Calculated properties

r2SCAN meta-GGA gives orthorhombic KSc(CN2)2 (Pbcn) a magnetic moment of 0.00 μB/atom.

r2SCAN meta-GGA gives hexagonal LuY2Ga3O9 (P63cm) a magnetic moment of 0.00 μB/atom.

r2SCAN meta-GGA predicts that monoclinic HfZrO3S (P21/c) has a magnetic moment of 0.00 μB/atom.

r2SCAN+rVV10 predicts that hexagonal KNaRuOsO6 (P63mc) has a magnetic moment of 0.00 μB/atom.

r2SCAN+rVV10 predicts that orthorhombic HfSnS3 (Pnma) has a magnetic moment of 0.00 μB/atom.

r2SCAN meta-GGA predicts that MgSc2O4 (Fd-3m) has a magnetic moment of 0.00 μB/atom.

r2SCAN+U predicts that Cr2O3 (Immm) has a magnetic moment of 0.00 μB/atom.

r2SCAN meta-GGA gives cubic Ce4PdGa12 (Im-3m) a magnetic moment of 0.00 μB/atom.

r2SCAN meta-GGA gives orthorhombic Sr2AuSi3 (Fmmm) a magnetic moment of 0.00 μB/atom.

r2SCAN+U gives monoclinic K4ZnMnV4O14 (C2/m) (remark: the magnetic order is undecided) a magnetic moment of 0.21 μB/atom.

r2SCAN meta-GGA gives tetragonal TaGeAs (P4/nmm) a magnetic moment of 0.00 μB/atom.

HSE06 hybrid DFT predicts that orthorhombic KMgAlAs2 (Cccm) has a magnetic moment of 0.00 μB/atom.

HSE06+D3 gives TiO2-II (Pbcn) a magnetic moment of 0.00 μB/atom.

r2SCAN meta-GGA gives tetragonal Zr2O (I41/amd) a magnetic moment of 0.00 μB/atom.

r2SCAN+rVV10 gives orthorhombic RbNbO2 (Pma2) a magnetic moment of 0.00 μB/atom.

r2SCAN meta-GGA predicts that tetragonal ZnBe4S5 (I-4) has a magnetic moment of 0.00 μB/atom.

r2SCAN+rVV10 gives hexagonal HgCd3Se4 (P63mc) a magnetic moment of 0.00 μB/atom.

HSE06 hybrid DFT gives cubic La3YO6 (Ia-3) a magnetic moment of 0.00 μB/atom.

r2SCAN meta-GGA gives cubic Cs2Pb2O3 (I213) a magnetic moment of 0.00 μB/atom.

r2SCAN+rVV10 predicts that TlSe-type InGaSe2 has a magnetic moment of 0.00 μB/atom.

r2SCAN meta-GGA predicts that tetragonal Ba2MoO5 (I4cm) has a magnetic moment of 0.00 μB/atom.

r2SCANh predicts that orthorhombic ZnTeO3 (Pnma) has a magnetic moment of 0.00 μB/atom.

r2SCAN+U predicts that tetragonal Ge2WO6 (P42/mnm) has a magnetic moment of 0.00 μB/atom.

r2SCAN+rVV10 predicts that trigonal WSeS (P31m) has a magnetic moment of 0.00 μB/atom.

r2SCAN meta-GGA predicts that stannite-type Cu2MgSnS4 has a magnetic moment of 0.00 μB/atom.

r2SCAN meta-GGA predicts that tetragonal Sc3C4 (P4/m) has a magnetic moment of 0.00 μB/atom.

r2SCAN meta-GGA predicts that HfB12 (Fm-3m) has a magnetic moment of 0.00 μB/atom.

r2SCAN+rVV10 predicts that tetragonal Sr3ON4 (I4/mmm) has a magnetic moment of 0.00 μB/atom.

r2SCAN meta-GGA predicts that rhombohedral Ti4TaNb2C2N5 (R-3m) has a magnetic moment of 0.00 μB/atom.

PBE0 gives monoclinic Al6O3(PO4)4 (C2) a magnetic moment of 0.00 μB/atom.

r2SCAN meta-GGA gives monoclinic Ti3CN (C2/m) a magnetic moment of 0.00 μB/atom.

r2SCAN+rVV10 predicts that NH4Zn4RhZr3F24 (P1) has a magnetic moment of 0.00 μB/atom.